When Ti (Fm-3m) is calculated with CHGNet 0.3.0 (machine-learned potential), the bulk modulus is 84 GPa. Measurements on Ti (α (hcp), P63/mmc) find a bulk modulus of 105.1 GPa.